crystal  system  theory  ¹³⁷Ba nuclear quadrupole coupling constant [MHz]  η_EFG  net spin within the atom's Voronoi cell [electrons]
monoclinic HfO2  complex formed by a Ti substitutional on Hf and a Ba substitutional on Hf, charge -3, spin 1/2, about C1 symmetry, nucleus: Ba with 8 O at 2.39 to 3.37 Å, part of the defect, 3.64 Å from the atom with the most spin  HSE06 hybrid DFT  99.8  0.81  0.000